Simulation summary

When a-Se₀.₅₇Sb₀.₂In₀.₁₇Si₀.₀₆ is calculated with r²SCAN+rVV10 (remark: a learned potential made the glass), the density is 5.096 g/cm³, the Young's modulus is 24.6 GPa, the mean coordination is 3.06, the mean bond length is 2.631 Å and the formation energy is -0.369 eV/atom.
We ran r²SCAN+rVV10 on a-Sn₀.₅₃Ga₀.₂₉Zr₀.₁₈O₁.₈₆ (remark: a learned potential made the glass) and found that its density is 6.102 g/cm³, its Young's modulus is 133 GPa, its mean coordination of the cations is 5.70, its mean bond length is 2.044 Å and its formation energy is -2.16 eV/atom.
We ran r²SCAN+rVV10 on a-Ta₀.₈₈Ti₀.₁₂Ox (remark: a learned potential made the glass) and found that its density is 7.326 g/cm³, its Young's modulus is 101 GPa, its mean coordination of the cations is 5.68, its mean bond length is 1.959 Å and its formation energy is -3.05 eV/atom.
When a-Te₀.₄₈Sb₀.₃₁Ge₀.₁₁In₀.₁ is calculated with r²SCAN+rVV10 (remark: a learned potential made the glass), the density is 5.875 g/cm³, the Young's modulus is 26.0 GPa, the mean coordination is 3.00, the mean bond length is 2.866 Å and the formation energy is -0.0308 eV/atom.
When a-Y₀.₅₆Al₀.₂₈Zr₀.₁₆O₁.₅₈ is calculated with r²SCAN+rVV10 (remark: a learned potential made the glass), the density is 4.777 g/cm³, the Young's modulus is 119 GPa, the mean coordination of the cations is 5.88, the mean bond length is 2.172 Å and the formation energy is -3.66 eV/atom.
When a-Sn₀.₄₁Zn₀.₄In₀.₁₁Ga₀.₀₈O₁.₅ is calculated with r²SCAN+rVV10 (remark: a learned potential made the glass), the density is 6.288 g/cm³, the Young's modulus is 119 GPa, the mean coordination of the cations is 5.22, the mean bond length is 2.045 Å and the formation energy is -1.73 eV/atom.
We ran r²SCAN+rVV10 on amorphous Mg36Al35Hf29 oxide (remark: a learned potential made the glass) and found that its density is 5.461 g/cm³, its Young's modulus is 147 GPa, its mean coordination of the cations is 5.18, its mean bond length is 1.986 Å and its formation energy is -3.31 eV/atom.
When a-Y₀.₅Si₀.₂₉Zr₀.₂₁O₁.₇₅ is calculated with r²SCAN+rVV10 (remark: a learned potential made the glass), the density is 4.563 g/cm³, the Young's modulus is 109 GPa, the mean coordination of the cations is 5.85, the mean bond length is 2.139 Å and the formation energy is -3.58 eV/atom.
We ran r²SCAN+rVV10 on amorphous La80Zr13Hf7 oxide (remark: a learned potential made the glass) and found that its density is 6.373 g/cm³, its Young's modulus is 86.6 GPa, its mean coordination of the cations is 6.46, its mean bond length is 2.400 Å and its formation energy is -3.69 eV/atom.
When a-Si₀.₆₃Ta₀.₃Ti₀.₀₇O₂.₁₅ is calculated with a learned potential, the density is 3.656 g/cm³, the number density is 63.26 atoms/nm³ and the mean coordination of the cations is 4.373.
We ran r²SCAN+rVV10 on amorphous hafnium zirconium aluminum oxynitride (Hf₀.₇₅Zr₀.₁₉Al₀.₀₆O₀.₇₈₈N₀.₇₈₈) (remark: a learned potential made the glass) and found that its density is 8.905 g/cm³, its Young's modulus is 164 GPa, its mean coordination of the cations is 5.82, its mean bond length is 2.134 Å and its formation energy is -2.65 eV/atom.
We ran r²SCAN+rVV10 on amorphous Sn67Ga19Zn14 oxide (remark: a learned potential made the glass) and found that its density is 6.359 g/cm³, its Young's modulus is 128 GPa, its mean coordination of the cations is 5.50, its mean bond length is 2.034 Å and its formation energy is -1.78 eV/atom.
When a-Te₀.₅₇Ge₀.₃₂As₀.₁₁ is calculated with r²SCAN+rVV10 (remark: a learned potential made the glass), the density is 5.357 g/cm³, the Young's modulus is 23.5 GPa, the mean coordination is 2.77, the mean bond length is 2.649 Å and the formation energy is 0.0624 eV/atom.
When a-Al₀.₉₂Si₀.₀₈Ox is calculated with r²SCAN+rVV10 (remark: a learned potential made the glass), the density is 3.189 g/cm³, the Young's modulus is 164 GPa, the mean coordination of the cations is 4.62, the mean bond length is 1.805 Å and the formation energy is -3.20 eV/atom.
We ran a learned potential on a-Si₀.₉₂Sr₀.₀₈Ox and found that its density is 2.389 g/cm³, its number density is 66.07 atoms/nm³ and its mean coordination of the cations is 4.197.
We ran r²SCAN+rVV10 on a-ZrHfGeOx (Zr:Hf:Ge = 65:27:8) (remark: a learned potential made the glass) and found that its density is 6.478 g/cm³, its Young's modulus is 120 GPa, its mean coordination of the cations is 6.33, its mean bond length is 2.108 Å and its formation energy is -3.51 eV/atom.
When a-Te₀.₆₄As₀.₁₉Ge₀.₁₇ is calculated with a learned potential, the density is 5.275 g/cm³, the number density is 29.35 atoms/nm³ and the mean coordination is 2.643.
We ran r²SCAN+rVV10 on amorphous hafnium lanthanum oxynitride (Hf₀.₉₃La₀.₀₇O₁.₀₈₇N₀.₅₈₅) (remark: a learned potential made the glass) and found that its density is 9.660 g/cm³, its Young's modulus is 157 GPa, its mean coordination of the cations is 6.13, its mean bond length is 2.165 Å and its formation energy is -2.99 eV/atom.
We ran r²SCAN+rVV10 on amorphous silicon zirconium aluminum oxynitride (Si₀.₆₆Zr₀.₂₂Al₀.₁₂O₀.₄₉₆N₀.₉₆₃) (remark: a learned potential made the glass) and found that its density is 3.566 g/cm³, its Young's modulus is 170 GPa, its mean coordination of the cations is 4.40, its mean bond length is 1.867 Å and its formation energy is -1.81 eV/atom.
We ran r²SCAN+rVV10 on a-Si₀.₆₄Ca₀.₃₆O₁.₆₄ (remark: a learned potential made the glass) and found that its density is 2.640 g/cm³, its Young's modulus is 65.2 GPa, its mean coordination of the cations is 4.77, its mean bond length is 1.985 Å and its formation energy is -3.13 eV/atom.
We ran r²SCAN+rVV10 on amorphous Si94Ba6 oxide (remark: a learned potential made the glass) and found that its density is 2.524 g/cm³, its Young's modulus is 70.4 GPa, its mean coordination of the cations is 4.17, its mean bond length is 1.737 Å and its formation energy is -3.00 eV/atom.
When amorphous Ta91Si9 oxide is calculated with r²SCAN+rVV10 (remark: a learned potential made the glass), the density is 6.945 g/cm³, the Young's modulus is 88.5 GPa, the mean coordination of the cations is 5.41, the mean bond length is 1.926 Å and the formation energy is -3.01 eV/atom.
We ran r²SCAN+rVV10 on a-Al₀.₆₉Ti₀.₂₄Hf₀.₀₇O₁.₆₆ (remark: a learned potential made the glass) and found that its density is 3.961 g/cm³, its Young's modulus is 158 GPa, its mean coordination of the cations is 4.99, its mean bond length is 1.875 Å and its formation energy is -3.27 eV/atom.
We ran r²SCAN+rVV10 on a-Te₀.₄₁S₀.₂₉Sb₀.₂₃As₀.₀₇ (remark: a learned potential made the glass) and found that its density is 5.003 g/cm³, its Young's modulus is 19.8 GPa, its mean coordination is 2.44, its mean bond length is 2.644 Å and its formation energy is -0.0434 eV/atom.
We ran DFT-r2SCAN on amorphous Ni56Ta33Si11 (remark: a learned potential made the glass) and found that its density is 12.07 g/cm³, its mean coordination is 12.2, its mean bond length is 2.649 Å and its formation energy is -0.250 eV/atom.
We ran r²SCAN+rVV10 on a-Hf₀.₅₄Sc₀.₄₆O₁.₇₇ (remark: a learned potential made the glass) and found that its density is 7.218 g/cm³, its Young's modulus is 160 GPa, its mean coordination of the cations is 6.27, its mean bond length is 2.110 Å and its formation energy is -3.77 eV/atom.
When amorphous silicon zirconium oxynitride (Si₀.₉₃Zr₀.₀₇O₀.₄₂₈N₁.₀₄₈) is calculated with r²SCAN+rVV10 (remark: a learned potential made the glass), the density is 3.089 g/cm³, the Young's modulus is 182 GPa, the mean coordination of the cations is 4.16, the mean bond length is 1.761 Å and the formation energy is -1.57 eV/atom.
We ran DFT-r2SCAN on a-W₀.₅₁N₀.₂₆Zr₀.₂₃ (remark: a learned potential made the glass) and found that its density is 12.89 g/cm³, its mean coordination is 10.4, its mean bond length is 2.785 Å and its formation energy is -0.330 eV/atom.
When amorphous Fe65B18Ta17 is calculated with DFT-r2SCAN (remark: a learned potential made the glass), the density is 9.790 g/cm³, the mean coordination is 12.1, the mean bond length is 2.553 Å and the formation energy is 0.0324 eV/atom.
When amorphous Ge42Sb14Te44 is calculated with r²SCAN+rVV10 (remark: a learned potential made the glass), the density is 5.602 g/cm³, the Young's modulus is 31.4 GPa, the mean coordination is 3.04, the mean bond length is 2.714 Å and the formation energy is 0.0704 eV/atom.
When amorphous silicon zirconium aluminum oxynitride (Si₀.₆₄Zr₀.₂₅Al₀.₁₁O₀.₈₃₅N₀.₇₄) is calculated with r²SCAN+rVV10 (remark: a learned potential made the glass), the density is 3.632 g/cm³, the Young's modulus is 156 GPa, the mean coordination of the cations is 4.55, the mean bond length is 1.867 Å and the formation energy is -2.18 eV/atom.
When a-Si₀.₅₁La₀.₃₁Y₀.₁₈O₁.₇₅ is calculated with a learned potential, the density is 4.253 g/cm³, the number density is 69.54 atoms/nm³ and the mean coordination of the cations is 5.507.